Calculated properties

a single Co adatom on Al(111) under 1.5% of biaxial tension by r2SCAN+rVV10 (remark: functionals disagree on its spin) → nearest-neighbour distance to Al at the saddle point for the most facile hop 2.40 Å, perpendicular height at the transition state for the most favourable hop, referenced to the clean surface's highest atom 1.69 Å, Bader charge at the saddle point of the lowest-barrier hop -1.18 e, absolute Hirshfeld spin moment of the adatom at the saddle point of the easiest hop 1.97 Bohr magnetons